Compound & Space group & System & Method & Remark & Lattice thermal conductivity at 300 K for a defect concentration of 1 × 10¹⁷ cm⁻³ [W/m·K] & Phonon thermal conductivity at 300 K and a defect density of 1 × 10¹⁸ cm⁻³ [W/m·K] & Lattice thermal conductivity at 300 K for a defect concentration of 1 × 10¹⁹ cm⁻³ [W/m·K] & Lattice thermal conductivity (LTC) with 1 × 10^20 defects/cm^3 at T = 300 K [W/m·K] & κ_lat(300 K) at a defect concentration of 1×10²¹ cm⁻³ [W/m·K] \\
\hline
wurtzite GaN & P6_3mc & point defect B_i, charge +1, no free-carrier scattering, averaged over directions & r2SCAN + T-matrix and Boltzmann transport & this method missed its lab check on dopants that give free carriers; the defect's scattering is probably a little low & 240 & 237 & 210 & 122 & 46.3 \\